DFT results

## KLiSO4 in P63, no. 173, neutral missing lithium atom, 42-atom supercell, elemental reference states
SCAN+rVV10 results
remark: doubtful: it includes the strain energy of another functional's geometry
ΔE_f: 5.91 eV

## Fe6PdNi5 in Cmmm, no. 65, neutral missing iron atom (next to 4 Fe, 6 Ni and 2 Pd), 36-atom supercell, elemental reference states
r2SCAN+rVV10 results
ΔE_f: 1.83 eV

## Hf2Mo4CN5 in C2, no. 5, neutral missing molybdenum atom (site 2 of 2), 36-atom supercell, elemental reference states
HSE06 hybrid DFT results
remark: doubtful: it includes the strain energy of another functional's geometry
ΔE_f: 1.20 eV

## CaAu6Si2 in P4/mmm, neutral Si-on-Au antisite (8-fold site), 36-atom cell, from the pure elements
PET-MAD-S 1.6 (machine-learned potential) results
ΔE_f: 0.90 eV

## NbCoAl in Amm2, no. 38, neutral cobalt antisite on the aluminum site (next to 4 Al, 2 Co and 6 Nb), 36-atom supercell, elemental reference states
HSE06 hybrid DFT results
remark: doubtful: it includes the strain energy of another functional's geometry
ΔE_f: 1.71 eV

## Ca4GaSb in P4/mmm, no. 123, neutral missing calcium atom, 24-atom supercell, elemental reference states
SG4 results
remark: doubtful: it includes the strain energy of another functional's geometry
ΔE_f: 1.81 eV

## ScZr6N8 in Fm-3m, no. 225, neutral nitrogen interstitial, 30-atom supercell, elemental reference states
MACE-MPA-0 (machine-learned potential) results
ΔE_f: 2.59 eV

## Sr2FeAlO6 in P4/mmm, no. 123, neutral missing aluminum atom, 40-atom supercell, elemental reference states
DFT (PBEsol) results
ΔE_f: 11.89 eV

## SrLaTi2O6 in Pmn21, no. 31, neutral strontium antisite on the lanthanum site, 40-atom supercell, elemental reference states
HSE06 hybrid DFT results
remark: doubtful: it includes the strain energy of another functional's geometry
ΔE_f: 0.04 eV

## Ag3PSe4 in P-43n, no. 218, neutral missing phosphorus atom, 32-atom supercell, elemental reference states
r2SCAN meta-GGA results
remark: doubtful: the cell's symmetry or starting geometry may have kept it from a lower structure
ΔE_f: 3.09 eV

## ZnIn2SnO6 in R3, no. 146, neutral tin interstitial, 40-atom supercell, elemental reference states
r2SCAN meta-GGA results
remark: doubtful
ΔE_f: 6.35 eV

## Sc4PtZn2Ga in R-3m, no. 166, neutral scandium antisite on the zinc site, 32-atom supercell, elemental reference states
r2SCAN meta-GGA results
ΔE_f: 1.45 eV